Simulation summary

* CaCdSi [P4/nmm]: HSE06 theoretical bandgap 0.0 eV